{"compound": "Cl_ad on free-standing monolayer PdS2 (pentagonal)", "method": "r2SCAN+rVV10 + spin-orbit coupling", "remark": "such values missed their lab check", "transition level above valence band (+1/0) [eV]": -0.25, "transition level below conduction band (+1/0) [eV]": 1.67, "transition level relative to the vacuum level (+1/0) [eV]": -6.00, "transition level above valence band (0/-1) [eV]": 1.28, "transition level below conduction band (0/-1) [eV]": 0.13, "transition level relative to the vacuum level (0/-1) [eV]": -4.46}
{"compound": "amorphous InGaZnO4 (cooled at 270 K/ps)", "system": "O atom (bonded to 2 In and 1 Ga at 1.81 to 2.18 Å), defect-free, quenched sample 8", "method": "LAK on r2SCAN geometries", "remark": "such values missed their lab check; a learned potential made the glass", "quadrupole coupling C_Q of ¹⁷O [MHz]": 4.51}
{"compound": "methylated amorphous SiO2 (a model of SiOCH), with 2.8 Si-CH3 and 1.4 OH per nm², carrying the product of O-H* + Ru(cymene)(chd) → O-Ru(cymene)(chd·H)*", "system": "reaction Ru(cymene)(chd·H)* + H2 → Ru(chd·H)(H2)* + cymene (with further changes of bonds), 1.45 nm² cell, gas at 10 Pa", "method": "transition-state theory on ωB97M-V//r2SCAN+rVV10", "remark": "not checked against measurements; a lower path may exist; one patch of a glass that a learned potential made; other bonds change too; the slab may have a lower form; with estimated vibrations", "log10 of the net rate per site in s⁻¹, ignoring competing reactions (150 °C)": -14.9, "log10 of the net rate per site in s⁻¹, ignoring competing reactions (250 °C)": -11.3, "log10 of the net rate per site in s⁻¹, ignoring competing reactions (350 °C)": -8.9, "log10 of the net rate per site in s⁻¹, ignoring competing reactions (450 °C)": -7.1}
{"compound": "gas-phase dissociative electron attachment e⁻ + Hf(NMe2)(OH)2 → Hf(NMe2)(OH)⁻ + OH", "method": "r2SCAN-D4//ωB97X-D3(BJ)", "remark": "not checked against measurements", "thermochemical threshold energy at 0 K [eV]": 5.41}
{"compound": "gaseous GeHCl", "system": "name: chlorogermylene", "method": "binary-encounter-Bethe (BEB) theory on Hartree-Fock orbitals with an ωB97M-V threshold", "remark": "not checked against measurements", "total electron-impact ionization cross section at 10 eV [Å²]": 0.0754, "total electron-impact ionization cross section at 12 eV [Å²]": 0.508, "total electron-impact ionization cross section at 15 eV [Å²]": 1.66, "total electron-impact ionization cross section at 20 eV [Å²]": 3.55, "total electron-impact ionization cross section at 30 eV [Å²]": 5.86, "total electron-impact ionization cross section at 50 eV [Å²]": 7.31}
{"compound": "clean (100)-oriented TiN surface", "system": "bis(ethylcyclopentadienyl)ruthenium adsorbed on a full inhibitor layer of chlorotrimethylsilane (bound by SiMe3Cl → SiC3H9* + Cl*; 2.2 per nm²), less one molecule per cell,, surface cell area 1.78 nm²", "method": "optB88-vdW//r2SCAN+rVV10", "remark": "not checked against measurements", "molecular adsorption energy (negative if bound) [eV]": -1.69}
{"compound": "the aqueous reaction HCl + Si(OH)3(OAl(OH)2(H2O)) → Si(OH)4 + AlCl(OH)2(H2O)", "system": "undissociated molecules at 1 mol/L in pure water, no explicit solvent", "method": "LC-ωPBE-D3(BJ)/SMD//B3LYP-D4", "remark": "checked against only a few measurements", "Gibbs energy of reaction at 25 °C [kJ/mol]": -21.4}
{"compound": "a-InGaZnO (In:Ga:Zn = 1:3:2)", "system": "Ga atom (neighbours O at 1.80, 1.87 and 1.90 Å; nearest metal Zn at 2.79 Å; 1.58 Å from the defect) at an O vacancy (charge +1; the missing O was bonded to 1 Ga and 3 Zn; nearest metals Zn at 1.4 Å, Ga at 1.6 Å, Ga at 3.2 Å, Zn at 3.2 Å and Ga at 3.6 Å)", "method": "HSE06 on r2SCAN geometries", "remark": "a learned potential made the glass; this form is never the stable one in HSE06", "net s spin on the atom (in its PAW sphere) [electrons]": 0.055, "net p spin on the atom (in its PAW sphere) [electrons]": 0.089, "net d spin on the atom (in its PAW sphere) [electrons]": 0.017}
{"compound": "gas-phase reaction Ni(CO)3(NH3) → Ni(CO)2(NH3) + CO", "method": "PBE0-D3(BJ)", "remark": "this method missed its lab check", "bond dissociation enthalpy at 298 K [kJ/mol]": 110.5, "reaction entropy at 298 K and 1 bar [J/(mol K)]": 165}
{"compound": "parallel bilayer of GaSe-type AlTe on InSe in AbbA BccB stacking", "system": "stacking listed bottom to top, anions in uppercase, layers strained to a common in-plane lattice constant", "method": "rev-vdW-DF2", "remark": "not checked against measurements", "electrostatic potential step (vacuum above minus below) [mV]": 151.2, "interlayer shear mode of rigid layers [cm-1]": 13.3, "interlayer breathing mode of rigid layers [cm-1]": 24.1}
{"compound": "BaSb3", "space_group": "C2/m", "system": "r2SCAN structure, axes c < b < a", "method": "HSE06 + Boltzmann transport with a constant relaxation time", "remark": "the same calculation in r2SCAN missed its lab check on Hall coefficients for a constant mean free path; without dispersion, so weakly bound layers or chains may lie too far apart; its Fermi surface is small, so slight doping could change this greatly; the mean Hall coefficient's sign depends on the scattering that is assumed; so anisotropic that a polycrystal's value can lie far from the mean", "ordinary weak-field Hall coefficient at 295 K (negative if electron-like) (averaged over directions) [×10⁻¹⁰ m³/C]": -2.41}
{"compound": "disordered RuO2 layer on Ru(0001), with 3.8 OH per nm² (a model of ruthenium's native oxide)", "system": "inhibitor layer of acetic acid (bound by AcOH + OH* → C2H3O2* + H2O), 1.57 nm² cell", "method": "rev-vdW-DF2//r2SCAN+rVV10", "remark": "r2SCAN+rVV10 missed its lab check on layers' densities and losses; its electronic state is in doubt; one patch of a glass that a learned potential made; sensitive to the site", "reaction energy per added molecule (from 0 to 0.6 per nm²) [eV]": -1.00, "reaction energy per added molecule (from 0.6 to 1.3 per nm²) [eV]": -0.45, "reaction energy per added molecule (from 1.3 to 1.9 per nm²) [eV]": -0.21, "reaction energy per added molecule (from 1.9 to 2.5 per nm²) [eV]": -0.40, "reaction energy per added molecule (from 2.5 to 3.2 per nm²) [eV]": -0.14, "reaction energy per added molecule (from 3.2 to 3.8 per nm²) [eV]": -0.02}